Computed values

Compound & Symmetry & System & Method & Remark & Result \\
\hline
isolated neutral Al–Ta atom pair & - & lowest electronic state found, positive if the Ta end is positive & scalar-relativistic r2SCAN & - & μ(R = 2 Å) 1.71 D; μ(R = 2.2 Å) 1.33 D; μ(R = 2.4 Å) 1.44 D \\
wurtzite ZnO doped with 16.7% Mg on the cation sites & - & (0001) film at +3% biaxial strain, one quasi-random Zn40Mg8O48 cell, uniform polarization reversal through the layered hexagonal structure & r2SCAN+rVV10 & this method missed its lab check; real films switch at far lower fields & intrinsic Ec from the steepest slope of the path (forward) 12.0 MV/cm; intrinsic coercive field from the maximum slope of the switching path, backward 12.0 MV/cm \\
a-TiO₂ with an OH site density of 4.1 sites/nm² & - & reaction O-H* + Hf(OtBu)4 → O-Hf(OtBu)3* + tBuOH (Hf(OtBu)4 = tetrakis(tert-butoxo)hafnium), 1.46 nm² cell, gas at 10 Pa & transition-state theory on ωB97M-V//r2SCAN+rVV10 & not checked against measurements; an upper limit; one patch of a glass that a learned potential made; the path is probably at a poor site & Arrhenius activation energy for desorption of the gaseous product at 250 °C 0.70 eV; decadic logarithm of the rate constant for release of the gaseous product from the surface in s⁻¹ at 250 °C 11.8 \\
hydrogenated a-SiCN containing 21 atom % H (Si₄₆N₃₂C₂₆H₂₈ supercell) & - & one NO molecule, at one cell's bottleneck, centred 1.83 Å from the nearest atom of the undisturbed glass, closest contact O to H 1.93 Å, at the transition state & r2SCAN+rVV10 & the glass is a bond-switching model; the search can miss sites where the gas takes an electron or reacts; for the intact gas, which may also react with the glass; the gas reacts beyond the saddle & sum of the net Bader charges of the molecule's atoms -0.26 e; ratio of the molecule's spin magnetic moment to its gas-phase value 0.95; bond length of the molecule 1.184 angstrom; maximum atomic displacement of the glass 0.39 angstrom; glass-network distortion energy ΔE_dist 0.47 eV \\
chain-C6(ad) → 2 CCC(ad) on the Si termination of NiSi₂(111) & - & chain-C6: a chain of bare carbon atoms & harmonic transition-state theory on optB88-vdW//rev-vdW-DF2 & the same calculation in rev-vdW-DF2 missed its lab check on barriers; a much lower path may exist & lg(k_rev/s⁻¹) at 300 °C, site-normalised, unit coverages 4.5 \\
bare α-quartz SiO2(0001), closed by siloxane bridges & - & band of the rock of CH3 bonded to C (mixed with the rock of CH2 bonded to C and N; the 4th highest in wavenumber of 4 such; 2 modes per cell) at the reacting site after the step Hf(NEtMe)4 → Hf(NEtMe)3* + NEtMe*, 1.4 nm² cell & r2SCAN+rVV10 & such values missed their lab check in r2SCAN+rVV10; the product may have lower forms & lowest harmonic frequency in the band 794 cm^-1; highest harmonic normal-mode frequency within the band 800 cm^-1 \\
hydrolysis of SiF₃–OSiH₃ (a cluster mimicking SiO₂) at the Si–O bond promoted by HF(aq) & - & 3 further explicit waters, etchant at 1 mol/L, associative path & ωB97M-V/SMD//B3LYP-D4 & this method missed its lab check; in ωB97M-V/SMD it lies below a neighboring minimum, so is no barrier from that side & Gibbs free energy of TS3 (2 H transfers) relative to the separated reactants at 25 °C 33.8 kJ mol⁻¹ \\
amorphous HfO₂ layer between (001)-oriented TiN electrodes & - & O atom (bonded to 3 Hf at 2.07 to 2.18 Å; 4.1 Å into the amorphous HfO2 from the electrode's outer plane) in a stack & PBEsol ΔSCF on r2SCAN geometries & atoms' shifts narrowly missed their lab check; one small model of the interface; the stack has a lower, rebuilt form; the oxide's binding energies are probably too high & O 1s CEBE (zero at EF, scale calibrated to one measured line) 531.14 eV \\
gallium zinc oxide (amorphous, 1 Ga per 5 Zn) & - & metal atom (of those within 4 Å) whose 1s level changes most at interstitial H (charge +1) & r²SCAN & such values missed their lab check; a learned potential made the glass; some sites include a lasting rearrangement of the glass & arithmetic mean of the unsigned ⁶⁷Zn quadrupole couplings C_Q (eQV_zz/h) at 6 such zinc sites 21.7 MHz; lowest absolute value of C_Q(⁶⁷Zn) across 6 Zn-occupied sites 14.1 MHz; ⁶⁷Zn NMR quadrupolar coupling magnitude abs(C_Q), highest of 6 Zn sites 32.6 MHz; ⁶⁷Zn C_Q magnitude std. dev. (1σ, 6 Zn sites) 6.1 MHz \\
Zr(NEtMe)4 adsorbed on fluorinated monoclinic ZrO2(-111), with 18.0 F per nm² & - & coverage 0.75 per nm², intact & ωB97M-V//r2SCAN+rVV10 & not checked against measurements; the surface is metastable, as it has a lower form; a bond of the surface opens & energy of adsorption, negative when adsorption is favorable -2.21 eV \\
α-Al₃Y & - & r2SCAN structure & HSE06 & - & resistivity–mean free path product for transport along a, constant-λ approximation 26.3 ×10⁻¹⁶ Ω m²; ρλ along the c axis at constant λ 10.8 ×10⁻¹⁶ Ω m²; ρλ product (constant mean free path, from the direction-averaged conductivity) 17.8 ×10⁻¹⁶ Ω m² \\
complex of BHBr₂ with AlH₂Br formed when BBr₃ and AlH₃ exchange ligands in the gas phase & - & singlet & PBE0-D3(BJ)//ωB97X-D3(BJ) & not checked against measurements & H(298 K) − ΣH(free reactants, 298 K) -226.3 kJ mol⁻¹ \\
a-In–Ga–Zn–O with cation ratio In:Ga:Zn = 3:2:1 & - & Ga atom (neighbours O at 1.85, 1.86 and 1.90 Å; nearest metal Ga at 3.03 Å; 2.02 Å from the defect) with the most spin in its sphere at an O vacancy holding two H (charge +1; as H2; the missing O was bonded to 2 In, 1 Ga and 1 Zn; nearest metals Ga at 2.0 Å, Zn at 2.6 Å, In at 2.8 Å, In at 3.1 Å and In at 3.6 Å) & HSE06 on r2SCAN geometries & not checked against measurements; a learned potential made the glass; it may ionize in a larger cell; this method's Ga and In couplings were 30 to 70% too small in two measured radicals; the isotropic part lacks core polarization; this form is never the stable one in HSE06 & ⁶⁹Ga isotropic hyperfine coupling constant 2793 MHz; ⁶⁹Ga principal HFCC (smallest in magnitude) 2716 MHz; intermediate-magnitude ⁶⁹Ga A-tensor principal component 2719 MHz; largest-magnitude principal value of the ⁶⁹Ga hyperfine tensor 2945 MHz \\
the gas-phase dissociative electron attachment e⁻ + GaCl3(AsH3) → GaCl2(AsH3) + Cl⁻ & - & - & r2SCAN-D4//ωB97X-D3(BJ) & not checked against measurements & thermochemical onset at 0 K 0.66 eV \\
hexagonal LuPdSn & P-62m & r2SCAN structure & PBEsol + Boltzmann transport with a constant mean free path & not checked against measurements & transverse Lorentz-force magnetoresistance Δρ/ρ (mean over three axes, B × MFP = 100 T nm) 1.2 %; transverse Lorentz-force magnetoresistance Δρ/ρ (mean over three axes, B × MFP = 1000 T nm) 34 %; orbital LMR at B × MFP = 100 T nm (mean of three axes) 0.57 %; orbital LMR at B × MFP = 1000 T nm (mean of three axes) 14 % \\
isolated neutral Be–Mo atom pair & - & lowest electronic state found & scalar-relativistic r2SCAN & - & splitting between the two lowest-energy electron configurations found (R = 0.1 Å) 0.58 eV; splitting between the two lowest-energy electron configurations found (R = 0.125 Å) 0.15 eV; splitting between the two lowest-energy electron configurations found (R = 0.15 Å) 0.76 eV; splitting between the two lowest-energy electron configurations found (R = 0.2 Å) 0.45 eV; splitting between the two lowest-energy electron configurations found (R = 0.3 Å) 0.14 eV; splitting between the two lowest-energy electron configurations found (R = 0.35 Å) 0.19 eV \\